We ran rVV10 on O in P41212 (at 2 GPa) (remark: doubtful) and found that its cell length a is 3.683 angstrom, its average distance from each atom to its closest neighbor is 1.227 angstrom, its minimum first-shell distance around O is 1.227 angstrom, its distance from oxygen to the furthest atom in its first coordination sphere is 1.227 angstrom and its relative change in volume ΔV/V_0 is -18.70 %.